Simulation summary

Sn₂ScLiO₆ (space group R3) was studied in SevenNet-0+D3(BJ) (machine-learned potential), where its volume per atom equals 12 Å^3/atom.
ZnCd₅SSe₅ (space group R3) was studied in Stillinger-Weber (force field), where its volume per atom equals 26 Å^3/atom.
Within rVV10, Sn₃ZrSe₈ (space group P2/m) is found to have a volume per atom of 27 Å^3/atom.
Within PET-OMat-S (machine-learned potential), SnBa₂Ge (space group C2) is found to have a volume per atom of 38 Å^3/atom.
Cr₃Ta₄ (space group I4/mmm) was studied in DFT-PBEsol, where its volume per atom equals 15 Å^3/atom.
Within r2SCAN+SOC, Mg2ZrIn (space group P4/mmm) is found to have a volume per atom of 21 Å^3/atom.
Within DFT-PBEsol, TiIrCoGe (space group I-4m2) is found to have a volume per atom of 13 Å^3/atom.
Ca2MgPd2 (space group Immm) was studied in DFT-r2SCAN, where its volume per atom equals 23 Å^3/atom.